First-principles data

Calculations on AlB4N2P3 (R3m) with rev-vdW-DF2 yield a formation energy of -0.27 eV atom⁻¹. Calculations on C22H32O4 (P-1) with HSE06+D3(BJ) (remark: doubtful: it includes the strain energy of another functional's geometry) yield a formation energy of -0.19 eV atom⁻¹. With MACE-MPA-0 (machine-learned potential), we obtain for Ta2Nb3Pt (Cmmm) a K_0 of 205 GPa. Calculations on Mo2Ta2S5Te3 (P3m1) with LDA (remark: doubtful) yield an average DOS within approximately ±0.4 eV of the Fermi level of 0.450 states/eV per atom. With v2-sregTM, we obtain for ZrNbMn2Ge2 (P4mm) a calculated energy band gap of 0.00 eV. Calculations on InGa3S4 (R3m) with r²SCAN (remark: doubtful: it includes the strain energy of another functional's geometry) yield a formation energy of -0.73 eV atom⁻¹. With mTASK, we obtain for MoSn3S8 (P3m1) an average DOS within approximately ±0.4 eV of the Fermi level of 0.175 states/eV per atom. With r²SCAN, we obtain for La2ScAlO6 (I4/m) a harmonic average of the effective mass of holes over crystal directions of 1.092 m_0 and a median energy of optical transitions of 8.903 eV.